Simulation summary

With r2SCAN+rVV10, we obtain for cotunnite-type europous chloride an E_f of -2.84 eV atom⁻¹. Experiment gives it a formation enthalpy of -197 kcal/mol (298 K, solution calorimetry).

With r²SCAN, we obtain for CaFrBO₃ in P2₁3, no. 198 an E_f of -2.75 eV atom⁻¹.

Calculations on HfPdF₆ in Fm3̄m, no. 225 with r²SCAN yield an E_f of -3.03 eV atom⁻¹.

With r²SCAN, we obtain for W₅Ge₃ in I4/mcm, no. 140 an E_f of 0.23 eV atom⁻¹.

With r²SCAN, we obtain for wurtzite beryllium telluride an E_f of -0.46 eV atom⁻¹.

Calculations on LiBiO2 in Ibam with r2SCAN+rVV10 yield an E_f of -1.64 eV atom⁻¹.

Calculations on Zn₂MgTe₃ in Cc, no. 9 with r2SCAN+rVV10 yield an E_f of -0.68 eV atom⁻¹.

Calculations on Zn2Fe3RhO8 in R-3m with r2SCAN+U yield an E_f of -1.60 eV atom⁻¹.

With r2SCAN+rVV10, we obtain for IrSbSe₄ in C2/m, no. 12 an E_f of -0.36 eV atom⁻¹.

With r²SCAN, we obtain for Na₂Cu₂Si₄O₁₁·2H₂O in P1̄, no. 2 an E_f of -2.07 eV atom⁻¹.

Calculations on LiKSe in P4/nmm, no. 129 with r²SCAN yield an E_f of -1.41 eV atom⁻¹.

Calculations on caesium manganese bromide in P6₃/mmc, no. 194 with r2SCAN+U+rVV10 yield an E_f of -1.64 eV atom⁻¹.

Calculations on Zr₆CoCl₁₅ in Im3̄m, no. 229 with r²SCAN yield an E_f of -2.00 eV atom⁻¹.

Calculations on ordered Mg₀.₅Zn₀.₅Te in P4̄m2, no. 115 with r2SCAN+rVV10 yield an E_f of -0.76 eV atom⁻¹.

Calculations on Cu₂YLaO₄ in P3̄m1, no. 164 with r²SCAN yield an E_f of -2.51 eV atom⁻¹.

With r2SCAN+U, we obtain for Cr₅Sr₅O₁₄ in R3̄m, no. 166 an E_f of -2.68 eV atom⁻¹.

Calculations on CdCu₂GeTe₂S₂ in Fmm2, no. 42 with r²SCAN yield an E_f of -0.32 eV atom⁻¹.

Calculations on FeSn₂B₂O₆ in C2/m, no. 12 with r2SCAN+U+rVV10 yield an E_f of -1.91 eV atom⁻¹.

Calculations on NbSr₂O₄ in I4/mmm, no. 139 with r²SCAN yield an E_f of -3.04 eV atom⁻¹.

With r²SCAN, we obtain for RuO₅P in C2/c, no. 15 an E_f of -1.66 eV atom⁻¹.

With r²SCAN, we obtain for Al2MoO6 in P42/mnm an E_f of -2.71 eV atom⁻¹.

Calculations on BiCoRuO6 in P312 with r2SCAN+U yield an E_f of -1.19 eV atom⁻¹.

With r²SCAN, we obtain for TiMnLa₂S₆ in P2₁/c, no. 14 an E_f of -1.95 eV atom⁻¹.

With r²SCAN, we obtain for SnBa₂F₈ in C2/m, no. 12 an E_f of -3.56 eV atom⁻¹.